compound & symmetry & case & theory & remark & result \\
\hline
Ag-Au-In compound AgAuIn4 & P4/mmm, #123 & on the lattice of NiAuIn4 & GGA-PBEsol & - & (ρλ)_c 9.951 10⁻¹⁶ Ω m² \\
BaNiRhGe2 & I-4m2 & - & r²SCAN & - & (ρλ)_c 41.99 10⁻¹⁶ Ω m² \\
LaAuAl3 & I4mm & - & SOGGA & - & (ρλ)_c 23.05 10⁻¹⁶ Ω m² \\
LaIr2Zn2B (lanthanum iridium zinc boride) & P4/mmm, #123 & - & r²SCAN & - & (ρλ)_c 30.12 10⁻¹⁶ Ω m² \\
La-Au-Cd compound LaAu2Cd2 & I4/mmm, #139 & - & r²SCAN & - & (ρλ)_c 14.06 10⁻¹⁶ Ω m² \\
CaRu2Sb2 (calcium ruthenium antimonide) & I4/mmm, #139 & on the lattice of LaRu2Sb2 & r²SCAN & - & (ρλ)_c 16.93 10⁻¹⁶ Ω m² \\
Nb-Pd compound Nb3Pd & P4/mmm, #123 & - & GGA-PBEsol & - & (ρλ)_c 7.846 10⁻¹⁶ Ω m²; energy per atom referenced to the Pm-3n structure 54.76 meV per atom \\
LaNi2P2 & I4/mmm & -1% biaxial strain in the (001) plane & r²SCAN & - & (ρλ)_c 11.58 10⁻¹⁶ Ω m²; strain energy -3.160 meV per atom; average in-plane stress (tensile positive) 1.498 GPa \\
Ta2P3 (tantalum phosphide) & P-6m2, #187 & - & r²SCAN & doubtful & (ρλ)_c 19.61 10⁻¹⁶ Ω m² \\
ScRh2Si2 (scandium rhodium silicide) & I4/mmm, #139 & - & r²SCAN & - & (ρλ)_c 10.60 10⁻¹⁶ Ω m² \\
Cu-Au-In-Sn compound Cu3AuInSn & P3m1, #156 & - & r²SCAN & - & (ρλ)_c 11.98 10⁻¹⁶ Ω m² \\
RuPdAs (ruthenium palladium arsenide) & P4/nmm, #129 & - & r²SCAN & - & (ρλ)_c 12.99 10⁻¹⁶ Ω m² \\
Y-Au-Ga compound YAu2Ga3 & P6/mmm, #191 & on the lattice of YRh2Ga3 & GGA-PBEsol & doubtful & (ρλ)_c 16.38 10⁻¹⁶ Ω m² \\
Ca-Al-In compound CaAlIn & I4/mmm, #139 & - & r²SCAN & - & (ρλ)_c 24.77 10⁻¹⁶ Ω m² \\
Hf2CoZnGe2 (hafnium cobalt zinc germanide) & P3m1, #156 & - & r²SCAN & - & (ρλ)_c 28.92 10⁻¹⁶ Ω m² \\
BaPdSnSi2 (barium palladium tin silicide) & I4mm, #107 & on the lattice of BaPdGeSi2 & r²SCAN & - & (ρλ)_c 26.20 10⁻¹⁶ Ω m² \\
Cu3Ag & I4/mmm & - & GGA-PBEsol & - & (ρλ)_c 7.087 10⁻¹⁶ Ω m² \\
BaTa2P2 (barium tantalum phosphide) & I4/mmm, #139 & - & GGA-PBEsol & - & (ρλ)_c 29.56 10⁻¹⁶ Ω m² \\
Zr-Ru-Rh compound Zr4RuRh & P4/mmm, #123 & - & r²SCAN & - & (ρλ)_c 27.44 10⁻¹⁶ Ω m² \\
CSi2Ta2Y & P4/mmm, #123 & on the lattice of YMo2Si2C & r²SCAN & - & (ρλ)_c 26.70 10⁻¹⁶ Ω m² \\
SrPdRhGe2 (strontium palladium rhodium germanide) & I-4m2, #119 & on the lattice of CaPdRhGe2 & GGA-PBEsol & - & (ρλ)_c 15.46 10⁻¹⁶ Ω m² \\
CaScNi2As2 (calcium scandium nickel arsenide) & P-3m1, #164 & on the lattice of CaYNi2As2 & GGA-PBEsol & - & (ρλ)_c 81.28 10⁻¹⁶ Ω m² \\
Sr-Cu-In compound SrCu2In2 & I4/mmm, #139 & on the lattice of SrIr2In2 & GGA-PBEsol & - & (ρλ)_c 15.88 10⁻¹⁶ Ω m² \\
Ca-Zr-Ir compound CaZrIr & P4/nmm, #129 & - & r²SCAN & - & (ρλ)_c 40.96 10⁻¹⁶ Ω m² \\
La-Rh-Ni-Ga compound LaRhNiGa2 & I-4m2, #119 & - & r²SCAN & - & (ρλ)_c 8.500 10⁻¹⁶ Ω m² \\
Ti-Pt-Au-Zn compound TiPtAuZn & I-4m2, #119 & - & r²SCAN & - & (ρλ)_c 9.850 10⁻¹⁶ Ω m² \\
CaAgGa2Ge & I4mm & - & r²SCAN & - & (ρλ)_c 91.52 10⁻¹⁶ Ω m² \\
La-Pt-Pd compound LaPt4Pd & P-6m2, #187 & - & r²SCAN & - & (ρλ)_c 8.491 10⁻¹⁶ Ω m² \\
La3AuIn2 & P4/mmm & - & r²SCAN & - & (ρλ)_c 13.94 10⁻¹⁶ Ω m² \\
Ti-Ag-Al compound Ti2AgAl3 & P3m1, #156 & - & r²SCAN & - & (ρλ)_c 19.51 10⁻¹⁶ Ω m² \\
Au-In compound AuIn2 & P4/nmm, #129 & - & r²SCAN & - & (ρλ)_c 11.05 10⁻¹⁶ Ω m² \\
Ti-Ru-Cu compound Ti4RuCu & P4/mmm, #123 & on the lattice of Ti4RuAg & GGA-PBEsol & - & (ρλ)_c 42.07 10⁻¹⁶ Ω m² \\